| crystal | space group | case | theory | remark | result | measured |
|---|---|---|---|---|---|---|
| MnPtTe2 | Pmma | - | DFT (PBE) | - | mean density of states in a window of roughly ±0.4 eV centred on E$_F$ 0.710 states/eV per atom; electron spin polarization in an energy window around E$_F$ -18.58 %; max. atomic spin moment m$_s$ 3.151 μB | - |
| In2Al2SbAsP2 | Pmm2 | 1 + 1 superlattice | HSE06@PBE | - | calculated band gap E$_g$ 1.0 eV | - |
| alpha-magnesium antimonide | - | - | DFT (PBEsol) | - | formation enthalpy -0.4 eV atom⁻¹ | formation enthalpy = -300.1 kJ/mol, or -0.6221 eV/atom |
| GeBrI | - | sheet, two layers, parallel, I over Ge | DFT (LDA) | - | calculated minimum vertical band gap 2.120 eV | - |
| RuPd | R-3m, No. 166 | superlattice period 2 + 2 | DFT (PBE) | - | average volume per atom 15 A^3/atom | - |
| HgGeO3 | R-3c | - | DFT (r2SCAN) | doubtful: it includes the strain energy of another functional's geometry | formation enthalpy -1.1 eV atom⁻¹ | - |
| HfZrO4 | Pc | 1 + 1 superlattice | DFT (PBEsol) | - | volumetric mass density 8.351 g/cm^3; nearest-neighbor distance averaged over all atoms 2.060 angstrom; lattice constant a 5.027 angstrom; b lattice parameter 5.230 angstrom; c lattice constant 5.048 angstrom; conventional-cell β 90.37 degrees | - |
| SnBiSbS$_4$ | - | 2D sheet, bilayer, parallel stacking, S over S | PBE0@PBE | - | calculated band gap E$_g$ 1.5 eV | - |
| ordered MgS$_{0.5}$Te$_{0.5}$ | R3m, No. 160 | - | DFT (PBEsol) | - | CBM effective mass 0.22 m0 | - |
| AlInGa2N2As2 | Pc | 2 + 2 superlattice | PBE+D3+SOC | - | calculated band gap E$_g$ 0.0 eV | - |
| ordered Zn$_{0.25}$Cd$_{0.25}$Hg$_{0.5}$S | Pm, No. 6 | superlattice period 2 + 2 | DFT (PBEsol) | - | formation enthalpy -0.4 eV atom⁻¹ | - |
| PdAuSn4Bi4 | C2 | 1 + 1 superlattice | PW91 | - | mean density of states in a window of roughly ±0.4 eV centred on E$_F$ 0.484 states/eV per atom | - |
| ScGaAl$_2$O$_6$ | Cm, No. 8 | superlattice period 2 + 2 | DFT (PBEsol) | - | average volume per atom 10 A^3/atom | - |
| Cd4TeSSe2 | P3m1 | 1 + 1 superlattice | PET-OMat-S (machine-learned potential) | - | average volume per atom 30 A^3/atom | - |
| CoNiCu$_2$ | P4mm, No. 99 | - | SCAN | - | net spin moment 0.6 Bohr magnetons per atom | - |
| wurtzite zinc telluride | P6$_3$mc, No. 186 | - | DFT (LDA) | - | CBM effective mass 0.07 m0 | ZnTe (F-43m): electron mass = 0.124 m_e (conduction band edge) |